r²SCAN run on (1 0 0) tetragonal Zr4Ni4GaGe2As surface (I-42m), treated as non-magnetic finished: surface energy = 2.01 J/m²